Simulation summary

A neutral O monovacancy (3-fold site) in PbGeO₄ in Cmmm (24-atom cell) was studied in DFT-LDA, where its calculated widest DOS gap near the Fermi level EF equals 0.718 eV and its calculated occupied-unoccupied gap equals 0.718 eV.
Within GGA-PBE, a L10 PtZn(110) slab (6.1 Å film) is found to have a work function φ of 4.71 eV.
Mg₅Al₃ in Amm2 was studied in MEAM (force field), where its modulus of rigidity (Hill average) equals 20.43 GPa, its isotropic Young's modulus in the Voigt–Reuss–Hill (VRH) scheme equals 53.50 GPa, its ω_max(Γ) of the simulation cell equals 304.9 cm-1, its ΔE_mix vs. P63/mmc Mg and P63/mmc Al equals -1.684 meV per atom, its Voigt-Reuss-Hill Poisson ratio ν_VRH equals 0.309 and its polycrystalline longitudinal elastic wave velocity vl equals 6.033 km/s.
A sheet of SbVN2Cl2 in R3m (2 layers) was studied in vdW-DF-C09, where its net magnetic moment μ equals 0.04 μ_B/atom.
hcp Cu was studied in DFT-LDA, where its electronic density of states near the Fermi level (within about 0.4 eV) equals 0.310 states/eV per atom.
a Cs₂NaScF₆(110) slab in Fm3̄m (12.1 Å film) was studied in GGA-PBE (remark: doubtful: it includes the strain energy of another functional's geometry), where its γ_surf equals 0.40 J m⁻².
An atomically thin sheet of InGaSe₂ in P6₃mc (2 layers) was studied in HSE06@PBE, where its calculated minimum vertical band gap equals 1.756 eV.
Within r²SCAN, the (100) surface of Cd5S4Se in Imm2 (4.2 Å film) is found to have an electron affinity χ of 3.72 eV.